Simulation summary

| Crystal | System | Theory | Remark | Result |
|---|---|---|---|---|
| a-SiO₂ with OH coverage of 4.1 nm⁻² | C atom (bonded to 2 N, and to Si of the surface) of intact adsorbed 1,3-dimethylimidazol-2-ylidene, θ = 0.69 nm⁻² | PBEsol ΔSCF on r²SCAN+rVV10 geometries | not checked against measurements; one small patch, and a learned potential made the glass; the surface is metastable, as it has a lower form; at best metastable, as a reacted form is lower | core-level C 1s binding-energy shift (relative to C bonded to 2 N in gaseous IMe) 1.99 eV |
| aqueous [AuCl3(OH)]⁻ | square planar, singlet | ωB97M-V/SMD//B3LYP-D4 with no outer waters | - | highest occupied orbital eigenvalue εH -10.134 eV; orbital energy of the possibly diffuse LUMO -1.544 eV; implicit-solvent free energy of solvation -200.8 kJ/mol; electric dipole moment μ (centre-of-mass origin) 2.08 D |
| gallium nitride (GaN) | Nᵢ, charge 0, spin 1/2, about Cs symmetry, nucleus: Ga with 4 N at 1.92 to 1.95 Å, 4.56 Å from the atom with the most spin, mean of 2 alike | hybrid DFT (HSE06) | the isotropic part lacks core polarization | gallium-69 contact hyperfine constant 8.04 MHz; axial hyperfine coupling constant b of ⁶⁹Ga (with A∥ = a + 2b) 1.07 MHz |
| sinoite (disilicon dinitride oxide) | Vac_Si, spin-1/2 center with charge -1 and roughly C1 symmetry | r²SCAN on HSE06 geometries | this charge is never the stable one | integrated spin density summed over all N sites 0.89 electrons; integrated spin density summed over all O sites 0.11 electrons; integrated spin density summed over all Si sites 0.01 electrons |
| clean TiN (100) facet | reaction BuCN → C5H8N* + H* (by C-H scission, with the H going to the surface's N; BuCN = pentanenitrile), surface cell area 1.16 nm² | r²SCAN+rVV10 | - | Bader charge of the reacting Ti atom at the transition state 1.83 e; Bader charge of the reacting N atom at the transition state -1.73 e; Bader charge of the reacting C atom at the transition state -0.13 e; Bader charge of the reacting H atom at the transition state 0.31 e |
| a (110) superlattice of perovskite SrTiO3 and LaAlO3 | 1 and 1 cation planes in turn, stress-free | DFT (PBEsol) | not checked against measurements | excess energy over a mechanical mixture of 0.5 perovskite SrTiO₃ and 0.5 perovskite LaAlO₃ 62.8 meV per formula unit |
| interstitial H in amorphous InGaZnO4 (cooled at 3 K/ps) | 168-atom sample no. 1 | DD-PBE0 | a learned potential made the glass; the activation energy is too high, to judge by measurements; corrected for the glass's own relaxation | Em (long-range, from the deepest site), q = +1 1.50 eV |
| cerium-doped ZrO₂ in the polar Pca2_1 phase, Ce on 6.25% of cation sites | (001) epitaxial film, biaxial strain of -2%, alloy modelled by one Zr₃₀Ce₂O₆₄ SQS, spatially uniform switching where the spacer layers turn polar and the polar layers turn into spacers | HSE06 on r²SCAN+rVV10 geometries | - | calculated bandgap (at the transition state) 4.2 eV |
| Hf₀.₅Zr₀.₅O₂:Y (Pca2₁, 6.25% cation-site substitution, 1.56% of O sites vacant for charge balance) | uniform switching through the tetragonal structure, (111) film, ε_biax = -3%, one quasirandom Hf₁₅Zr₁₅Y₂O₆₃ cell | DFT (PBEsol) | the same calculation in r2SCAN+rVV10 missed its lab check; real films switch at far lower fields | intrinsic coercive field from max. dE/dP along the path, forward switching 7.4 MV/cm; intrinsic coercive field for backward switching, from the steepest slope of the energy path 6.8 MV/cm |
| hexagonal wurtzite Ga₀.₆₇Sc₀.₃₃N(0001) slab between the N-terminated (111) surfaces of two NbN electrodes shorted together | 8-cation-plane alloy slab with ordered zigzag chains of the minor cation, NbN in the NaCl structure epitaxially strained to the slab, atomically abrupt contacts, no domain walls | PBEsol with a finer k-mesh on r²SCAN+rVV10 geometries | the same calculation in HSE06 missed its lab check; the electrode is strained by up to 6.2%; an electrode reconstructed | φBn at the interface where P points from the electrode into the film 1.73 eV; EC − EF at the interface that the polarisation points towards 1.21 eV; p-type SBH (polarization away from the interface) 1.29 eV; hole injection barrier at the electrode to which the polarization points 1.81 eV |
| Ga₂O₃ in the amorphous phase | Ga atom (bonded to 5 O at 1.89 to 2.04 Å) (the lower in coupling of 2 such), pristine, quenched model 3 | DFT (r2SCAN) | such values missed their lab check; a learned potential made the glass | C_Q(⁷¹Ga) 17.0 MHz; EFG asymmetry parameter η 0.29 |
| bare, unpassivated NiSi(010) (space group No. 62, Pnma setting, b shortest) | O atom (in C3H5O; bonded to C, and to Si of the surface; accepting an H bond from O) of reacted EtCOOH (split into C3H5O (on Ni and Si) and OH (on Si)), θ = 0.89 nm⁻² | RPBE ΔSCF on r²SCAN+rVV10 geometries | not checked against measurements; the thin slab distorts; the surface is metastable, as it has a lower form; other products may be lower | core-level O 1s binding-energy shift (relative to O bonded to C in gaseous EtCOOH, after adding the adsorbate-free surface's work function) -2.04 eV |
| CO on Ir(111) in the presence of 3.9 nm⁻² of preadsorbed CO | supercell area of 1.03 nm² | optB88-vdW//rev-vdW-DF2 | the same calculation in rev-vdW-DF2 missed its lab check on clean surfaces | binding energy to the surface (negative if bound) -1.88 eV; E_ads − E_ads(clean surface), positive if weaker 0.25 eV |
| SiI₂CH₃/PtSi(011), Si-terminated, axes b < a < c | - | optB88-vdW//rev-vdW-DF2 | the same calculation in rev-vdW-DF2 missed its lab check | formation energy referenced to gas-phase CH₄, SiH₄, HI and H₂ -2.74 eV |
| AlN(10-10), with one OH on each top Al and one H on each top N, after adsorbing 2.2 HCl per nm² | 0.93 nm² supercell | rev-vdW-DF2//r²SCAN+rVV10 | a rebuilt layer, which a real surface needn't reach; the starting surface has a lower form | modification-induced vacuum level shift, measured against the potential deep inside the slab 1.49 eV |
| monoclinic (P21/c) HfO2 with Ti on 18.8% of the cation sites | stress-free, one quasi-random Hf26Ti6O64 cell | r²SCAN+rVV10 | - | density ρ 9.252 g cm⁻³; effective polar phonon frequency 335 1/cm |